Computed values

crystal, symmetry, theory, result
Sr3(BO3)2 (strontium orthoborate), R-3c, GW (G0W0@r2SCAN), calculated smallest direct gap 7.41 eV; Z_VBM 0.80; QP renormalization factor Z_CBM 0.87; calculated band gap with SOC 7.38 eV; calculated smallest same-k valence-to-conduction gap with SOC 7.41 eV
Rb3Al2(PO4)3, Cmc21, hybrid DFT (HSE06), calculated smallest direct gap 6.28 eV; calculated band gap with SOC 6.28 eV
Zn2GaV3O11, P-1, hybrid DFT (HSE06), calculated smallest direct gap 4.23 eV; calculated band gap with SOC 4.15 eV
Li2Ge4O9, Pca21, hybrid DFT (HSE06), calculated smallest direct gap 4.89 eV; calculated band gap with SOC 4.89 eV
SrMgAsI, R-3m, hybrid DFT (HSE06), calculated smallest direct gap 2.97 eV; calculated band gap with SOC 2.29 eV; calculated smallest same-k valence-to-conduction gap with SOC 2.85 eV
Ba3U2VO9, P-3m1, hybrid DFT (HSE06), calculated smallest direct gap 1.85 eV
Ba3MoO6, R-3, DFT (r2SCAN), calculated smallest direct gap 2.79 eV
Na3ZnH5, I4/mcm, hybrid DFT (HSE06), calculated smallest direct gap 5.03 eV; calculated band gap with SOC 4.45 eV